HfMnMg2O6 (space group R3), absolute temperature 600 K by r²SCAN+U => median free path (heat carriers) 34 nm, median speed (heat carriers) 3.8 km/s, median lifetime (heat carriers) 6.8 ps
In4MnAgS8 (space group R3m), absolute temperature 300 K by DFT (r2SCAN) => median free path (heat carriers) 63 nm, median speed (heat carriers) 2.3 km/s, median lifetime (heat carriers) 23 ps
LiNdP4O12 (lithium neodymium tetraphosphate) (space group C2/c), absolute temperature 300 K by DFT (r2SCAN) => median free path (heat carriers) 36 nm, median speed (heat carriers) 3.0 km/s, median lifetime (heat carriers) 11 ps
NaBO2 (sodium metaborate) (space group R-3c), absolute temperature 300 K by DFT (r2SCAN) => median free path (heat carriers) 4.1 nm, median speed (heat carriers) 2.6 km/s, median lifetime (heat carriers) 1.2 ps
Ga2AuAgO4 (space group P-6m2), absolute temperature 600 K by DFT (r2SCAN) => median free path (heat carriers) 18 nm, median speed (heat carriers) 3.0 km/s, median lifetime (heat carriers) 6.2 ps
Sc4Ba3O9 (space group R-3), absolute temperature 300 K by DFT (r2SCAN) => median free path (heat carriers) 3.6 nm, median speed (heat carriers) 2.4 km/s, median lifetime (heat carriers) 2.7 ps
Ta15Ba2O32 (space group R-3), absolute temperature 300 K by DFT (r2SCAN) => median free path (heat carriers) 28 nm, median speed (heat carriers) 1.9 km/s, median lifetime (heat carriers) 14 ps
orthorhombic copper germanate, absolute temperature 600 K by r²SCAN+rVV10 => median free path (heat carriers) 7.1 nm, median speed (heat carriers) 2.8 km/s, median lifetime (heat carriers) 2.0 ps
Li2ZnGeS4 (space group Pc), at 300 K by DFT (r2SCAN) => median free path (heat carriers) 110 nm, median speed (heat carriers) 2.5 km/s, median lifetime (heat carriers) 39 ps
ZnBa2GeO (space group P21/m), absolute temperature 300 K by r²SCAN+rVV10 => median free path (heat carriers) 23 nm, median speed (heat carriers) 2.0 km/s, median lifetime (heat carriers) 9.5 ps
Ru4ThP12 (space group Im-3), absolute temperature 300 K by DFT (r2SCAN) => median free path (heat carriers) 34 nm, median speed (heat carriers) 3.6 km/s, median lifetime (heat carriers) 11 ps
LaSrAsSe (space group R3m), absolute temperature 300 K by r²SCAN+rVV10 => median free path (heat carriers) 42 nm, median speed (heat carriers) 1.9 km/s, median lifetime (heat carriers) 21 ps
CaO2 (calcium peroxide) (space group C2/c), absolute temperature 300 K by DFT (r2SCAN) => median free path (heat carriers) 14 nm, median speed (heat carriers) 3.5 km/s, median lifetime (heat carriers) 3.7 ps
V2InO6 (space group P-1), absolute temperature 300 K by r²SCAN+U => median free path (heat carriers) 29 nm, median speed (heat carriers) 3.2 km/s, median lifetime (heat carriers) 8.1 ps
TiBaTeO6 (space group P-31c), absolute temperature 600 K by DFT (r2SCAN) => median free path (heat carriers) 9.3 nm, median speed (heat carriers) 2.6 km/s, median lifetime (heat carriers) 4.2 ps
Tb2SrS4 (space group Pnma), absolute temperature 300 K by DFT (r2SCAN) => median free path (heat carriers) 32 nm, median speed (heat carriers) 2.2 km/s, median lifetime (heat carriers) 12 ps